First-principles data

With r2SCAN, we obtain for the (11-20) surface of Ba5O10Ru2 [P6_3/mmc] a VBM depth below vacuum of 4.31 eV. Calculations on the (100) surface of O5STi [Pnma] with r2SCAN yield a VBM depth below vacuum of 8.77 eV. Calculations on the (10-1) surface of B4La2O9 [P-1] with r2SCAN yield a VBM depth below vacuum of 7.10 eV. Calculations on the (100) surface of Ag2S2SeSn [Cmc2_1] with r2SCAN+rVV10 yield a VBM depth below vacuum of 5.63 eV. With r2SCAN+rVV10, we obtain for the (100) surface of Li2SnSrTe4 [I-42m] a VBM depth below vacuum of 6.03 eV. Calculations on the (110) surface of Cd2HgSSe2 [Cmc2_1] with r2SCAN+rVV10 yield a VBM depth below vacuum of 5.96 eV. With r2SCAN, we obtain for the (101) surface of Bi2O6Ra3 [I4/mmm] a VBM depth below vacuum of 2.97 eV. With r2SCAN+U, we obtain for the (100) surface of tetragonal MoNiO6Sr2 a VBM depth below vacuum of 5.86 eV.